DFT results

Task: estimate the LAK on r2SCAN geometries result for an In atom (bonded to 5 O at 2.05 to 2.28 Å) (the lower in coupling of 2 such) in non-crystalline In2O3 (quenched, defect-free, sample ID 5) (remark: such values missed their lab check, which had only other elements; a learned potential made the glass).
Answer: ¹¹⁵In quadrupole coupling C_Q (eQV_zz/h) -148 MHz

Task: estimate the r2SCAN-D4/SMD//B3LYP-D4 with 12 explicit outer waters result for the aqueous half-reaction [WO2Cl2(OH)(H2O)]⁻ + e⁻ ⇌ [WOCl2(OH)3]²⁻ (remark: the method's mean absolute error on like measurements is 0.30 V).
Answer: E⁰ vs. standard hydrogen electrode -0.73 V

Q: What does PBEsol ΔSCF on r2SCAN geometries give for Be incorporated on the B sublattice adjacent to a N monovacancy (Be_{B}–V_{N}) in cubic BN (charge 0, atom: Be with 3 N at 1.63 Å, part of the defect) (remark: such values missed their lab check, which had only other elements)?
A: The Be 1s core-level binding energy shift relative to substitutional Be on the B site in charge state -1 is 1.39 eV.

Task: estimate the LAK on r2SCAN geometries result for an H atom (no metal; nearest O at 2.31 and 2.46 Å) with the most spin in its sphere at an O vacancy with two H 3.8 and 4.0 Å away (charge +1; as unbonded H and H on metal; the missing O was bonded to 3 Ga; the metals nearest to the vacant site are Ga at 1.7 Å, Ga at 2.1 Å, Ga at 2.5 Å, Ga at 3.0 Å and Ga at 3.4 Å) in amorphous ternary oxide containing gallium and zinc in a mole ratio of 5 to 1 (remark: a learned potential made the glass; this form is never the stable one in HSE06).
Answer: A_iso(¹H) 1280 MHz, weakest principal hyperfine coupling to the hydrogen-1 nucleus 1275 MHz, middle eigenvalue of the ¹H hyperfine matrix (ordered by magnitude) 1281 MHz and largest-magnitude principal value of the ¹H hyperfine tensor 1284 MHz

Q: What does DFT (r2SCAN) give for Ir incorporated on the Y sublattice (Ir_{Y}) in C-type Y2O3 (8a site, CN = 6 (O), d_avg = 2.28 Å) (remark: this charge state isn't settled)?
A: The Q_Bader(Ir), q = -3 is -0.13 e and the Q_Bader(Ir), q = -4 is -0.58 e.

Q: What does DFT (r2SCAN) give for an In atom (bonded to 6 O; 2.88 Å from the defect) at an O vacancy holding two H (charge 0; as two H on metals; the missing O was bonded to 4 In; nearest metals In at 2.1 Å, In at 2.2 Å, In at 2.4 Å, In at 2.6 Å and In at 3.8 Å) in amorphous 3:1:1 indium-gallium-zinc oxide (remark: not checked against measurements; a learned potential made the glass; the structure isn't a minimum in HSE06; with the core hole its sign may differ)?
A: The initial-state In 1s binding energy relative to the average for indium in the defect-free film is -0.41 eV and the initial-state indium 1s core-electron binding energy minus that of the same atom without the defect is 0.03 eV.

Q: What does r2SCAN+rVV10 give for ZrO2:In (Pca2₁, 6.25% cation-site substitution, 1.56% of O sites vacant for charge balance) ((111) thin film, in-plane biaxial strain -2%, one Zr30In2O63 quasirandom supercell, homogeneous ferroelectric switching along the polar/spacer layer-exchange path)?
A: The average anion displacement relative to the cations is 0.562 Å and the path-averaged effective charge of an anion is -1.97 e.

Q: What does RPBE give for F diffusion along the Σ13 (431)[-111] symmetric tilt grain boundary in bcc Mo (remark: the same calculation in r2SCAN missed its lab check)?
A: The Ea along [-111], with any defect formation energy included is 0.62 eV, the Ea along [2-57], with any defect formation energy included is 1.65 eV, the activation energy difference relative to bulk diffusion, along the easiest direction is -0.09 eV and the lowest grain-boundary diffusion activation energy relative to bulk, including the segregation energy is -2.20 eV.

Q: What does r2SCAN+rVV10//rev-vdW-DF2 give for the surface reaction cyclo[C(CH2CH3)(SiCl)CHCHCHCH](ads) → EtCp(ads) + SiCl(ads) on CoSi2(110) with mixed Co/Si termination (remark: the same calculation in rev-vdW-DF2 missed its lab check)?
A: The activation energy from the adsorbed reactant is 0.68 eV.

Q: What does PBEsol at r2SCAN's lattice give for C incorporated on the O sublattice adjacent to Ga incorporated on the Al sublattice (C_{O}–Ga_{Al}) in alpha-Al2O3 (charge 0, C1 symmetry, local vibrational mode: the only one) (remark: its lab check passed, but had no case like this; may lie within the host's longitudinal optical band)?
A: The harmonic frequency ω is 897 cm-1.

Task: estimate the DFT (r2SCAN) result for Rh incorporated on the Si sublattice (Rh_{Si}) in Ni2 Si1 [Pnma] (remark: not checked against measurements).
Answer: defect formation energy of dissolved Rh, chemical potentials fixed by bulk Rh and bulk Si 2.31 eV

Q: What does rev-vdW-DF2//r2SCAN+rVV10 give for the etch step (*Ge)3GeBr + H2O(g) + H2O(g) → (*Ge)3Ge(OH) + HBr(g) + H2O(g) (H2O replacing Br, with a second H2O as the proton's relay) on mono-Br-terminated Ge(111), one Br per top-layer Ge (A = 1.25 nm² per surface cell) (remark: not checked against measurements)?
A: The ΔEco-ads of the two molecules prior to reaction (negative means binding) is -0.47 eV, the energy of reaction between the separated reactants and the separated products is 0.66 eV, the reaction energy to the adsorbed products, referenced to the separated reactants, excluding desorption is -0.07 eV and the ΔE_des for both gaseous products is 0.73 eV.

Task: estimate the RPBE on rescaled r2SCAN geometries result for decohesion at a (0001) layer of hafnium atoms substituting for ruthenium in Ru [P6_3/mmc] (Hf areal density 3.95 nm⁻², i.e. 1 per 4 in-plane primitive cells, uncharged cell, interlayer spacing 2.13 Å at the cut) (remark: the same calculation in r2SCAN missed its lab check).
Answer: relaxed ΔW_sep per Hf atom (bulk-to-surface E_seg, negative if embrittling) -0.65 eV and relative change in relaxed work of separation with respect to the pure crystal -8.2 %

Task: estimate the LAK on r2SCAN geometries result for an O atom (bonded to 1 In and 2 Ga; 2.76 Å from the defect) at an O vacancy holding one H (charge +1; as H on metal; the missing O was bonded to 2 In and 1 Ga; nearest metals Ga at 1.7 Å, In at 2.4 Å, In at 2.6 Å, In at 3.3 Å and In at 3.6 Å) in amorphous In-Ga-Zn oxide (In:Ga:Zn = 4:1:1) (remark: such values missed their lab check; a learned potential made the glass).
Answer: NQCC C_Q for ¹⁷O 4.11 MHz

Q: What does r2SCAN molecular dynamics give for the recoil ejection of HfCl from the surface of a-HfO2 with 6.7 OH per nm², modified by swapping OH for Cl at 6.7 per nm² (15.26 eV recoil of HfCl as a whole along the outward surface normal, 2 Hf-O and 3 Hf-Cl bonds to the surface, Hf 2.37 Å below the highest atom, 1.19 nm² cell, 0 K, single trajectory, departing fragment = kicked atoms plus any ligands still attached, minus any atoms that broke away) (remark: a learned potential made the glass)?
A: The kinetic energy of the departing fragment along the surface normal at t = 15.14 fs is 13.49 eV, the kinetic energy of the departing fragment along the surface normal at t = 31.43 fs is 10.13 eV, the kinetic energy of the departing fragment along the surface normal at t = 48.28 fs is 6.83 eV, the kinetic energy of the departing fragment along the surface normal at t = 68.64 fs is 5.31 eV, the kinetic energy of the departing fragment along the surface normal at t = 95.64 fs is 2.86 eV and the kinetic energy of the departing fragment along the surface normal at t = 126.54 fs is 2.65 eV.

Task: estimate the r2SCAN+rVV10 result for an NbOI2-type monolayer of NbOFCl (Cl and F on alternate bridges, with the metals paired across Cl) (in a form with the metals paired across the other halogen, from a polar start, on its own relaxed lattice) (remark: not checked against measurements).
Answer: energy relative to the polar phase 609.43 meV per 8-atom cell